Compound & System & Theory & Remark & Isotropic ¹¹⁵In hyperfine coupling a [MHz] & Axial ¹¹⁵In hyperfine coupling b (A∥ = a + 2b) [MHz] \\
\hline
cubic indium oxide & Bi substituting for In, charge +1, spin 1/2, on the In site with 6 O at a mean 2.19 Å, about C2 symmetry, nucleus: In with 6 O at 2.13 to 2.22 Å, 3.89 Å from the atom with the most spin, mean of 2 alike & HSE06 hybrid DFT & the isotropic part lacks core polarization & 15.6 & 1.23 \\